Calculated properties

## InGa7Se6S2 [P3m1], Cd substituting for In, 1 in 4
r2SCAN+rVV10 results
remark: doubtful
total spin magnetic moment of the cell: 0.333 Bohr magnetons
largest local magnetic moment (spin contribution): 0.018 Bohr magnetons

## CuGaSiO4 [I2_12_12_1], Si-site Sb (Sb_Si), 1 of 4 replaced
rev-vdW-DF2 results
total spin magnetic moment of the cell: 1 Bohr magnetons
largest local magnetic moment (spin contribution): 0.349 Bohr magnetons

## ordered Zr0.5Ti0.5Zn2 [F-43m], Zn-site Li (Li_Zn), 1 of 16 replaced
PBEsol results
remark: doubtful
total spin magnetic moment of the cell: 8.611 Bohr magnetons

## Ni2GeO4 [Fd-3m], Ni-site Si (Si_Ni), 1 of 8 replaced
r2SCAN results
total spin magnetic moment of the cell: 14 Bohr magnetons
largest local magnetic moment (spin contribution): 1.665 Bohr magnetons

## LiNbO3-type ZnSnO3, Sn-site Mo (Mo_Sn), 1 of 8 replaced
PBEsol results
total spin magnetic moment of the cell: 1.927 Bohr magnetons

## wurtzite GaN [P63mc], Ca substituting for Ga, 1 in 18
PBEsol results
total spin magnetic moment of the cell: 0.997 Bohr magnetons
largest local magnetic moment (spin contribution): 0.129 Bohr magnetons

## Hf2N2O [C2/m], N-site C (C_N) (next to 4 Hf and 1 N), x_C = 8.33%
PBEsol results
total spin magnetic moment of the cell: 0.999 Bohr magnetons
largest local magnetic moment (spin contribution): 0.211 Bohr magnetons

## H2MnPO5 [P-1]
HLE17 results
total spin magnetic moment of the cell: 15.98 Bohr magnetons
largest local magnetic moment (spin contribution): 3.886 Bohr magnetons

## CsLaTe2 [R3m], Te-site Bi (Bi_Te) (site 1 of 2), 1 of 14 replaced
PBEsol+SOC results
remark: doubtful: the moment doesn't fit the electron count, so bands are partly filled on this k-mesh
total spin magnetic moment of the cell: 0.588 Bohr magnetons
largest local magnetic moment (spin contribution): 0.143 Bohr magnetons
largest orbital moment magnitude on any atom: 0.099 Bohr magnetons

## Mo2SnS6 [P3m1], neutral S vacancy (site 4 of 6), 36-atom cell
rVV10 results
remark: doubtful
total spin magnetic moment of the cell: 0.111 Bohr magnetons
largest local magnetic moment (spin contribution): 0.033 Bohr magnetons

## B3 BeS, Be-site Bi (Bi_Be), x_Bi = 12.5%
DD-r2SCANH results
remark: doubtful
total spin magnetic moment of the cell: 0.333 Bohr magnetons
largest local magnetic moment (spin contribution): 0.054 Bohr magnetons

## CuNb2O6 [P-1], Cu-site Au (Au_Cu), 1 of 4 replaced
BLYP results
remark: not the ground state
total spin magnetic moment of the cell: 2 Bohr magnetons
largest local magnetic moment (spin contribution): 0.565 Bohr magnetons

## scheelite-type ScVO4 [I4_1/a], vanadium-site Re (Re_V), 1 of 8 replaced
BLYP+U results
total spin magnetic moment of the cell: 1.999 Bohr magnetons
largest local magnetic moment (spin contribution): 1.287 Bohr magnetons

## Mg2AgInSe4 [I-42m], Au substituting for Mg, 10% Au
MS-B86bl results
total spin magnetic moment of the cell: 0.998 Bohr magnetons
largest local magnetic moment (spin contribution): 0.209 Bohr magnetons

## MoOCl4 [I4], O-site P (P_O), 1 of 4 replaced
r2SCAN+D3(BJ) results
total spin magnetic moment of the cell: 1 Bohr magnetons
largest local magnetic moment (spin contribution): 0.285 Bohr magnetons

## ordered Ba0.25Ca0.75Se [P4/mmm], neutral vacancy on the Ca sublattice (V_Ca) (site 2 of 2), 32-atom host supercell
PBEsol results
remark: doubtful
total spin magnetic moment of the cell: 0.362 Bohr magnetons
largest local magnetic moment (spin contribution): 0.043 Bohr magnetons

## ordered MoS0.5Se0.5Te, Se-site Bi (Bi_Se) in a sheet, 1 of 6 replaced
r2SCAN+D3(BJ)-ATM results
total spin magnetic moment of the cell: 1 Bohr magnetons
largest local magnetic moment (spin contribution): 0.245 Bohr magnetons

## orthorhombic SiS2, S-site C (C_S), 1 of 24 replaced
LDA results
total spin magnetic moment of the cell: 2 Bohr magnetons
largest local magnetic moment (spin contribution): 1.539 Bohr magnetons

## Sc3InS6 [R3], S-site As (As_S) (site 2 of 2), x_As = 16.7%
TASK results
total spin magnetic moment of the cell: 1 Bohr magnetons
largest local magnetic moment (spin contribution): 0.398 Bohr magnetons

## 2H-CuAlO2, Cu-site Ta (Ta_Cu), x_Ta = 25%
LDA results
remark: doubtful
total spin magnetic moment of the cell: 0.380 Bohr magnetons
largest local magnetic moment (spin contribution): 0.235 Bohr magnetons

## RbCrO3Cl [P2_1/c], neutral interstitial Li atom (Li_i), 24-atom host supercell
WC results
total spin magnetic moment of the cell: 1 Bohr magnetons
largest local magnetic moment (spin contribution): 0.409 Bohr magnetons

## MgZrIrCo [F-43m], Pt substituting for Co, 1 in 8
PBEsol results
remark: doubtful
total spin magnetic moment of the cell: 0.320 Bohr magnetons

## Zn6Se5Te [P31m], neutral vacancy on the Zn sublattice (V_Zn) (site 2 of 3), 36-atom host supercell
HSE06 results
remark: doubtful: a missing or small moment may come from starting with too little spin, or none
total spin magnetic moment of the cell: 0.000 Bohr magnetons
largest local magnetic moment (spin contribution): 0.002 Bohr magnetons

## ordered InAs0.375Sb0.625 [R3m], neutral vacancy on the In sublattice (V_In) (site 2 of 8), 48-atom host supercell
r2SCAN+D3(BJ)-ATM results
remark: doubtful: the moment doesn't fit the electron count, so bands are partly filled on this k-mesh
total spin magnetic moment of the cell: 0.760 Bohr magnetons
largest local magnetic moment (spin contribution): 0.091 Bohr magnetons

## ordered Ga0.75Al0.25N [Pmm2], neutral vacancy on the Ga sublattice (V_Ga) (site 1 of 2), 32-atom host supercell
AK13 results
total spin magnetic moment of the cell: 3.001 Bohr magnetons
largest local magnetic moment (spin contribution): 0.564 Bohr magnetons

## SrHfO3 [Cmcm], Sr-site Ir (Ir_Sr) (4-fold site), 1 of 8 replaced
N12 results
total spin magnetic moment of the cell: 3 Bohr magnetons
largest local magnetic moment (spin contribution): 2.174 Bohr magnetons

## LaY3O6 [R3], neutral interstitial Li atom (Li_i), 30-atom host supercell
r2SCAN+D3(BJ)-ATM results
total spin magnetic moment of the cell: 1 Bohr magnetons
largest local magnetic moment (spin contribution): 0.090 Bohr magnetons

## Bi2S3O12 [C2/c], O-site P (P_O) (site 3 of 6), 1 of 24 replaced
r2SCAN results
total spin magnetic moment of the cell: 1 Bohr magnetons
largest local magnetic moment (spin contribution): 0.423 Bohr magnetons

## Ba2Nb2O7 [Cmc2_1], Nb-site Hf (Hf_Nb) (6-fold site), 1 of 8 replaced
LDA results
total spin magnetic moment of the cell: 0.998 Bohr magnetons
largest local magnetic moment (spin contribution): 0.378 Bohr magnetons

## RbInBiH [R3m], neutral vacancy on the Bi sublattice (V_Bi), 32-atom host supercell
LDA results
remark: doubtful: the moment doesn't fit the electron count, so bands are partly filled on this k-mesh
total spin magnetic moment of the cell: 0.524 Bohr magnetons
largest local magnetic moment (spin contribution): 0.116 Bohr magnetons

## MgHgZnS3 [P3m1], neutral vacancy on the Zn sublattice (V_Zn) (site 2 of 2), 48-atom host supercell
MS-PBEl results
remark: doubtful: the moment doesn't fit the electron count, so bands are partly filled on this k-mesh
total spin magnetic moment of the cell: 1.557 Bohr magnetons
largest local magnetic moment (spin contribution): 0.224 Bohr magnetons

## LiZn2AlO4 [I-42m], Al-site Pb (Pb_Al), 1 of 5 replaced
SCAN+rVV10 results
total spin magnetic moment of the cell: 1 Bohr magnetons
largest local magnetic moment (spin contribution): 0.159 Bohr magnetons